Simulation summary

[r²SCAN] La2CoP (space group Amm2): density of electronic states at ε_F = 0.47 per eV per atom
[r²SCAN] ordered Nb3In0.75Al0.25 (space group Pmmm): density of electronic states at ε_F = 1.39 per eV per atom
[r²SCAN+rVV10] Y8RhGe3Te4 (space group R-3m): density of electronic states at ε_F = 0.44 per eV per atom
[r²SCAN] Sc2Fe9Al8 (space group R-3m): density of electronic states at ε_F = 0.46 per eV per atom